When the reaction O-H* + O-HfI3* → (O)2HfI2* + HI (later ligand exchange; following O-H* + HfI4 → O-HfI3* + HI; the grafted Hf is bonded to one O and one OH of the surface) on amorphous SiO2 surface bearing 4.1 OH groups per nm² (surface cell area 1.45 nm²) is calculated with transition-state theory on ωB97M-V//r2SCAN+rVV10 (remark: r2SCAN+rVV10 missed its lab check on barriers; one patch of a glass that a learned potential made; the products lie above the transition state), the log10 of the rate constant of crossing the barrier in s⁻¹ (100 °C) is 6.6, the log10 of the rate constant of crossing the barrier in s⁻¹ (200 °C) is 8.0, the log10 of the rate constant of crossing the barrier in s⁻¹ (300 °C) is 8.9 and the log10 of the rate constant of crossing the barrier in s⁻¹ (400 °C) is 9.5. When the reaction 1/2 F2(g) → F(surface) on initially clean NiSi(010) (Pnma setting, b the shortest axis) after adsorption of 10.6 F/nm² (surface unit cell of 1.13 nm²) is calculated with RPBE//r2SCAN+rVV10 (remark: not checked against measurements; a rebuilt layer, which a real surface needn't reach; the starting surface has a lower form), the mean reaction energy (from zero up to this coverage) is -3.68 eV and the mean reaction energy (from 7.1 per nm² up to this coverage) is -3.39 eV. We ran RPBE + transition-state theory with r2SCAN vibrations on the Li atom adsorbed on the Al/Li-terminated (111) surface of L1_2 Al3Li (outermost atoms shifted to the lowest-energy configuration found without enlarging the as-cut cell) (remark: the same calculation in r2SCAN missed its lab check on pure metals' adatoms; this form of the face wouldn't be stable in equilibrium) and found that its log10 of the defect's own diffusion coefficient in cm²/s at 300 °C (along [10-1]) is -4.4, its log10 of the surface mass-transport diffusivity δD in cm³/s at 100 °C (along [10-1], stoichiometric crystal) is -16.4, its log10 of the surface mass-transport diffusivity δD in cm³/s at 300 °C (along [10-1], stoichiometric crystal) is -14.1 and its log10 of the surface mass-transport diffusivity δD in cm³/s at 400 °C (along [10-1], stoichiometric crystal) is -13.5. When Ta on Ga's site in zinc-blende GaP in F-43m (with the pure elements as reservoirs) is calculated with rev-vdW-DF2 with HSE06 band edges (remark: not checked against measurements), the formation energy with Fermi level in mid gap is 2.22 eV and the most stable charge with Fermi level in mid gap is 0.00 e. We ran LC-ωPBE-D3(BJ)/SMD//B3LYP-D4 on the aqueous cleavage of the Si-Si bond of Si(SiH3)2(OH)-SiH3 (a cluster model of silicon) by water (4 further explicit waters, in pure water, associative path) (remark: this method missed its lab check; the change with temperature is unreliable) and found that its log10 of the Eyring rate per bond in s⁻¹ (80 °C, in pure water) is -5.5 and its log10 of the Eyring rate per bond in s⁻¹ (160 °C, in pure water) is -3.8. When Al(N(CH3)2)2Cl adsorbed on the Al/Rh-terminated RhAl(110) surface is calculated with optB88-vdW//rev-vdW-DF2 (remark: the same calculation in rev-vdW-DF2 missed its lab check on binding energies), the harmonic free energy of adsorption at 10 Pa (200 °C) is -1.34 eV, the harmonic free energy of adsorption at 10 Pa (300 °C) is -1.02 eV and the harmonic free energy of adsorption at 10 Pa (400 °C) is -0.71 eV. When Ge–Si bond cleavage in GeH2(SiH3)-SiH3 (SiGe cluster model) by HF with acetic acid in aqueous solution (reactants plus 3 explicit H2O, preformed etchant complex conc. 1 M, direct non-adduct route) is calculated with ωB97M-V/C-PCM//B3LYP-D4 (remark: this method missed its lab check; ωB97M-V's barriers for Ge and SiGe are far above those from measured etch rates), the Gibbs energy barrier at 25 °C (largest rise from the reactants or any minimum reached first) is 181.1 kJ/mol and the log10 of the Eyring rate per bond in s⁻¹ (25 °C, 1 mol/L of preassociated etchant) is -18.9. When vanadium on Zr's site in free-standing monolayer 1T-ZrS2 is calculated with dielectric-dependent range-separated hybrid r2SCAN (remark: such values missed their lab check), the transition level above valence band (0/-1) is 1.21 eV, the transition level below conduction band (0/-1) is 1.65 eV, the transition level relative to the vacuum level (0/-1) is -6.29 eV, the transition level above valence band (-1/-2) is 2.45 eV, the transition level below conduction band (-1/-2) is 0.41 eV and the transition level relative to the vacuum level (-1/-2) is -5.05 eV. When Ni_i in monoclinic HfO2 (charge -1, spin 1/2, about C1 symmetry, nucleus: Ni with 3 O at 1.94 to 2.14 Å and 5 Hf at 2.56 to 2.71 Å, part of the defect and with the most spin) is calculated with HSE (remark: not checked against measurements; this charge is never the stable one), the quadrupole coupling eQVzz/h of ⁶¹Ni is 39.1 MHz and the field-gradient asymmetry η is 0.36. When PH3 adsorbed on H-terminated Si0.5Ge0.5(100)-(2×1) (one H per dimer atom) (1.22 nm² surface unit cell) is calculated with transition-state theory on r2SCAN+rVV10 (remark: not checked against measurements; one random arrangement of the alloy), the log10 of the rate constant of molecular desorption in s⁻¹ (150 °C) is 12.8. We ran CCSD(T)//PBE0-D3(BJ) on the gas-phase reaction TiI4 + H2S → TiI3(SH) + HI (remark: not checked against measurements) and found that its reaction enthalpy at 298 K is 48.3 kJ/mol. When an O atom (bonded to 1 In and 3 Zn; 2.64 Å from the defect) (the higher in shift of 2 such) at an O vacancy holding one H (charge -1; as H on metal; the missing O was bonded to 2 In and 2 Zn; nearest metals Zn at 1.9 Å, Zn at 2.0 Å, In at 2.2 Å, In at 2.4 Å and Zn at 3.3 Å) in amorphous In-Zn oxide (In:Zn = 1:2) is calculated with r²SCAN (remark: not checked against measurements; a learned potential made the glass; it may ionize in a larger cell; metals trap two of the electrons, and in HSE06 such forms are almost never as stable as charge +1; without the cell's charged background, about 0.2 eV higher per unit of positive charge; with the core hole its sign may differ), the initial-state O 1s binding-energy shift (relative to its element's mean in the defect-free film) is -0.03 eV and the initial-state O 1s binding-energy shift (relative to the same atom without the defect) is -0.10 eV. When the reaction SiMe(NMe2)3 → C7H20N3Si* + H* (by C-H scission; SiMe(NMe2)3 = tris(dimethylamino)(methyl)silane) on bare copper(111) (0.88 nm² surface unit cell) is calculated with rev-vdW-DF2//r2SCAN+rVV10 (remark: r2SCAN+rVV10 missed its lab check on barriers), the activation barrier (from the adsorbed state) is 0.74 eV and the transition-state energy (relative to the separated reactants) is 0.14 eV. When an isolated system of one neutral hydrogen atom and one neutral nickel atom (lowest electronic state found, relative to the separated-atom limit) is calculated with scalar-relativistic Hartree-Fock (remark: not checked against measurements), the interaction energy (0.05 Å apart) is 5574.2 eV, the interaction energy (0.07 Å apart) is 3517.7 eV, the interaction energy (0.1 Å apart) is 2076.8 eV, the interaction energy (0.125 Å apart) is 1462.1 eV, the interaction energy (0.15 Å apart) is 1080.3 eV and the interaction energy (0.2 Å apart) is 638.4 eV. When Er-doped monoclinic Hf0.5Zr0.5O2 (P21/c) with Er on 6.25% of cation sites and charge-compensating vacancies on 1.56% of O sites (coherent with the (111) plane of the polar phase at 0% biaxial strain, in its own most stable orientation, one SQS supercell (Hf15Zr15Er2O63)) is calculated with r2SCAN+rVV10 (remark: the monoclinic phase is strongly distorted), the volume per cation site is 35.37 Å³ and the mean in-plane stress (positive if tensile) is 3.6 GPa. We ran r2SCAN+rVV10 on the reaction [CH2O]* + Hf(MeCp)2Me(OMe) → Me* + [CH2O]Hf(MeCp)2(OMe)* (Hf(MeCp)2Me(OMe) = methoxo(methyl)bis(methylcyclopentadienyl)hafnium) at a full inhibitor layer of trimethoxy(propyl)silane (bound by Si(nPr)(OMe)3 → SiC5H13O2* + CH2O* + ½ H2; 2.0 per nm²) on bare W(110) (1.48 nm² cell) (remark: not checked against measurements; from a constrained structure, not a true saddle) and found that its transition-state energy (relative to the separated reactants) is 0.76 eV and its activation barrier (from the adsorbed state) is 1.88 eV. We ran r²SCAN on an O atom (bonded to 2 In and 1 Zn at 1.92 to 2.17 Å) in amorphous 3:1:1 indium-gallium-zinc oxide (pristine, quenched model 1) (remark: such values missed their lab check; a learned potential made the glass; the sign means little, as η is near 1) and found that its quadrupole coupling C_Q of ¹⁷O is -2.63 MHz and its field-gradient asymmetry η is 0.90. We ran transition-state theory on rev-vdW-DF2//r2SCAN+rVV10 on the reaction [C2H3O2]* + MoO2Br2 → Br* + [C2H3O2]MoO2Br at a full inhibitor layer of acetic acid (bound by AcOH + NH2* → C2H3O2* + NH3; 4.3 per nm²) on a-Si3N4 with an areal density of 4.3 per nm² for NH2 and 4.3 per nm² for NH (1.16 nm² slab cell, gas phase at 10 Pa) (remark: not checked against measurements; from a constrained structure, not a true saddle; its edge-sharing tetrahedra may be unusually reactive; one patch of a glass that a learned potential made; the separated products may be too high; the slab has a lower form; with estimated vibrations) and found that its log10 of the net rate per site in s⁻¹, ignoring competing reactions (250 °C) is -15.6, its log10 of the net rate per site in s⁻¹, ignoring competing reactions (400 °C) is -12.3 and its log10 of the net rate per site in s⁻¹, ignoring competing reactions (550 °C) is -10.1. When the aqueous reaction HF + SiH2F2 → SiHF3 + H2 (undissociated molecules at 1 mol/L in pure water, no explicit solvent) is calculated with ωB97M-V/SMD//B3LYP-D4 (remark: checked against only a few measurements; the continuum hydrates HF too weakly), the Gibbs energy of reaction at 25 °C is -117.3 kJ/mol and the electronic energy of reaction is -113.6 kJ/mol. We ran CCSD(T)//ωB97X-D3(BJ) on the gas-phase dissociative ionization e⁻ + GaMe2(AsH3) → GaMe(AsH3) + CH3⁺ + 2 e⁻ (remark: not checked against measurements) and found that its thermochemical threshold energy at 0 K is 11.30 eV. When CsCl-type AlPd is calculated with PBEsol + Boltzmann transport (remark: the same calculation in r2SCAN missed its lab check), the phonon-limited resistivity at 295 K is 7.68 μΩ cm, the phonon-limited resistivity at 373 K is 9.87 μΩ cm and the phonon-limited resistivity at 673 K is 18.1 μΩ cm. When Al0.67Sc0.33N in the flat-layer P6_3/mmc-type hexagonal structure (planarity imposed), 16.7% of cation sites occupied by Ga (Al24Sc16Ga8N48 SQS supercell, one configuration, coherent with wurtzite (0001) at -3% biaxial strain) is calculated with r2SCAN+rVV10, the effective coordination number of Al is 3.2, the mean bond length of Al is 1.786 Å, the effective coordination number of Sc is 3.9, the mean bond length of Sc is 1.994 Å, the effective coordination number of Ga is 3.0 and the mean bond length of Ga is 1.808 Å. When the gas-phase reaction e + TaF5 → TaF4 + F⁺ + 2e is calculated with B2GP-PLYP-D3(BJ)//ωB97X-D3(BJ) (remark: not checked against measurements), the thermochemical threshold energy at 0 K is 23.39 eV. When S_Rh in Rh in #225 is calculated with PBEsol + defect scattering theory, the residual resistivity in the dilute limit is 4.28 μΩ cm per at.%.